Computed values

Q: What does vdW-DF2 give for rhombohedral Cl2Fe (space group #166) (+0.75% (0001) biaxial strain)?
A: The N(E) within ~0.2 eV of E_F is 1.145 states/eV per atom, the average v_F is 1.018 10⁵ m/s, the spin polarisation of the electronic states near the Fermi level is -100 % and the largest atomic spin magnetic moment is 3.567 Bohr magnetons.
As measured, unstrained Cl2Fe (hexagonal, R-3m) has an ordered moment of 4.4 μB (for Fe, neutron diffraction).

Q: What does PBEsol give for rhombohedral HfO4V (space group #166)?
A: The N(E) within ~0.2 eV of E_F is 0.493 states/eV per atom, the spin polarisation of the electronic states near the Fermi level is 100 % and the largest atomic spin magnetic moment is 1.058 Bohr magnetons.

Task: estimate the RPBE result for tetragonal BiNbO6Pb2 (space group #123) (using the Ba2BiNbO6 cell parameters).
Answer: N(E) within ~0.2 eV of E_F 0.143 states/eV per atom

Task: estimate the PBE result for trigonal Bi2HgSi (space group #156).
Answer: N(E) within ~0.2 eV of E_F 0.505 states/eV per atom and average v_F 4.537 10⁵ m/s

Task: estimate the PBE result for B2 MgPd.
Answer: N(E) within ~0.2 eV of E_F 0.442 states/eV per atom

Task: estimate the PBE result for monoclinic Ag4NiPdSn2 (space group #6) (+3% (001) biaxial strain).
Answer: N(E) within ~0.2 eV of E_F 0.454 states/eV per atom

Task: estimate the PBEsol result for monoclinic Fe2MnNi3 (space group #12).
Answer: N(E) within ~0.2 eV of E_F 1.383 states/eV per atom, spin polarisation of the electronic states near the Fermi level 0.73 % and largest atomic spin magnetic moment 2.140 Bohr magnetons

Task: estimate the LAK result for MoCu2Al (space group F-43m).
Answer: N(E) within ~0.2 eV of E_F 0.318 states/eV per atom, average v_F 5.652 10⁵ m/s, spin polarisation of the electronic states near the Fermi level -11.37 % and largest atomic spin magnetic moment 2.102 Bohr magnetons

Q: What does LDA give for NaTl-type InNa?
A: The N(E) within ~0.2 eV of E_F is 0.210 states/eV per atom and the average v_F is 7.398 10⁵ m/s.

Q: What does PW91 give for orthorhombic NiPdPtRu (space group #47) (+4.5% shear deformation between [001] and [010])?
A: The N(E) within ~0.2 eV of E_F is 1.645 states/eV per atom, the strain energy E_s is 10.68 meV/atom and the shear stress τ is 5.440 GPa.

Task: estimate the optB86b-vdW result for WPCl (space group P-6m2) (at 0.5 GPa).
Answer: N(E) within ~0.2 eV of E_F 0.637 states/eV per atom

Q: What does rSCAN give for tetragonal C3Ta2Ti (space group #139)?
A: The N(E) within ~0.2 eV of E_F is 0.297 states/eV per atom.